r²SCAN run on InGaZnO4 (amorphous, quench rate = 270 K/ps), Zn atom (bonded to 4 O; 3.17 Å from the defect) at interstitial H (charge +1; as a hydroxyl; nearest metals In at 2.6 Å, In at 2.7 Å, In at 2.8 Å, Ga at 2.8 Å and Zn at 2.9 Å) (remark: such values missed their lab check; a learned potential made the glass; includes a lasting rearrangement of the glass; the sign means little, as η is near 1) finished: nuclear quadrupole coupling constant C_Q of ⁶⁷Zn = -18.2 MHz, ηQ = 0.90